Calculated properties

compound  case  theory  e²qQ/h for ¹⁷O [MHz]  spin density integrated over the atom's Voronoi cell [electrons]
alpha-aluminum(III) oxide  vacancy–F complex (VAl–FO), charge -1, spin 1/2, about C1 symmetry, nucleus: O with 3 Al at 1.76 to 1.84 Å, 3.13 Å from the atom with the most spin  r²SCAN on HSE06 geometries  1.51  0.059